First-principles data

Formula & Method & Remark & Harmonic vibrational heat capacity per unit mass at 100 K [J g⁻¹ K⁻¹] & Harmonic vibrational heat capacity per unit mass at 150 K [J g⁻¹ K⁻¹] & Harmonic vibrational heat capacity per unit mass at 200 K [J g⁻¹ K⁻¹] & Harmonic vibrational heat capacity per unit mass at 250 K [J g⁻¹ K⁻¹] & Harmonic vibrational heat capacity per unit mass at 300 K [J g⁻¹ K⁻¹] & Harmonic vibrational heat capacity per unit mass at 400 K [J g⁻¹ K⁻¹] \\
\hline
amorphous Si74Ba15B11 oxide & r²SCAN+rVV10 & a learned potential made the glass & 0.241 & 0.355 & 0.450 & 0.531 & 0.598 & 0.703 \\
non-crystalline Se0.91As0.09 & r²SCAN+rVV10 & a learned potential made the glass & 0.230 & 0.268 & 0.287 & 0.297 & 0.303 & 0.309 \\